When cyclo[CCHCH(O)CHCHCH]* → CHCCHCHCHCHO* on Ru(0001) is calculated with harmonic transition-state theory on rev-vdW-DF2 (remark: this method missed its lab check on barriers), the log10 of the forward rate coefficient in s⁻¹ at 200 °C is 5.3, the log10 of the forward rate coefficient in s⁻¹ at 300 °C is 6.8, the log10 of the forward rate coefficient in s⁻¹ at 400 °C is 7.8 and the log10(k_−1/s⁻¹), reverse step, T = 300 °C is -0.3.
When the reaction MoH2(cyclo[C(CH2CH2)CHCHCHCH])(EtCp)* → MoH2(EtCp)* + cyclo[C(CH2CH2)CHCHCHCH]* on Mo(110) is calculated with harmonic transition-state theory on rev-vdW-DF2 (remark: this method missed its lab check on barriers), the log10 of the forward rate coefficient in s⁻¹ at 200 °C is 10.3, the log10 of the forward rate coefficient in s⁻¹ at 300 °C is 10.8, the log10 of the forward rate coefficient in s⁻¹ at 400 °C is 11.2 and the log10 of the reverse rate coefficient in s⁻¹ per surface site at 300 °C, for unit coverages of the reacting species is 6.7.